Simulation summary

(11-20)-oriented BaSrPt surface [P3m1], slab thickness = 6.6 Å by SevenNet-0 (machine-learned potential) → surface energy σ 0.35 J m⁻²
NiCu5Al4 [Cm], (010) surface, 8.1 Å film by PET-OMat-S (machine-learned potential) → surface energy σ 1.39 J m⁻²
(11-20)-oriented Sn3P4 surface [R-3m], slab thickness = 4.1 Å by DFT-r2SCAN → surface energy σ 0.45 J m⁻²
(010)-oriented In4Sn5 surface [C2/m], slab thickness = 4.8 Å by r2SCAN+SOC (remark: doubtful: it includes the strain energy of another functional's geometry) → surface energy σ 0.32 J m⁻²
(100)-oriented AgCu9 surface [Cmmm], slab thickness = 3.6 Å by DFT-r2SCAN → surface energy σ 1.60 J m⁻²
(010)-oriented AgCuNiSn surface [Ama2], slab thickness = 8.9 Å by HSEsol (remark: doubtful: it includes the strain energy of another functional's geometry) → surface energy σ 1.01 J m⁻²
(110)-oriented YWC2 surface [Pnma], slab thickness = 7.2 Å by HSE12s+SOC (remark: doubtful: it includes the strain energy of another functional's geometry) → surface energy σ 2.48 J m⁻²
(100)-oriented Y2Sc2CSb2 surface [I4/mmm], slab thickness = 6.7 Å by DFT-r2SCAN → surface energy σ 1.12 J m⁻²
(110)-oriented Cs5AgBr4 surface [I4/mmm], slab thickness = 3.6 Å by DFT-PBEsol → surface energy σ 0.10 J m⁻²
GaP [P42/mnm], (100) surface, 13.3 Å film by DFT-HSE06 → surface energy σ 0.55 J m⁻² [lab value: GaP (F-43m): surface energy = 2.6 J/m² (single crystal, (100) face, indentation bend fracture)]
(110)-oriented ScHfCuGa surface [F-43m], slab thickness = 9.2 Å by DFT-PBEsol → surface energy σ 1.57 J m⁻²
(001)-oriented Ti4MoN4 surface [I4/m], slab thickness = 8.4 Å by HISS (remark: doubtful: it includes the strain energy of another functional's geometry) → surface energy σ 1.88 J m⁻²
Pt4CuAl3 [Fmmm], (100) surface, 7.9 Å film by DFT-HSE06 (remark: doubtful: it includes the strain energy of another functional's geometry) → surface energy σ 1.75 J m⁻²
(100)-oriented Hf2PdGe2 surface [P4/mbm], slab thickness = 13.1 Å by DFT-HSE06 (remark: doubtful: it includes the strain energy of another functional's geometry) → surface energy σ 1.91 J m⁻²
(100)-oriented ordered PbSe0.5Te0.5 surface [Pmn2_1], slab thickness = 9.1 Å by WC (remark: doubtful: it includes the strain energy of another functional's geometry) → surface energy σ 0.32 J m⁻²
(100)-oriented Ti4N3 surface [I4/mmm], slab thickness = 8.4 Å by DFT-HSE06 (remark: doubtful: it includes the strain energy of another functional's geometry) → surface energy σ 1.62 J m⁻²